DFT results

We ran DFT (r2SCAN) on the BiSr3N (100) surface in Pm-3m, no. 221 (remark: may be polar) and found that its surface energy per unit area is 0.80 J m-2.
When the (11-20) surface of Cu3Mg2SbO6 in R-3c is calculated with DFT (r2SCAN), the surface energy per unit area is 1.10 J m-2.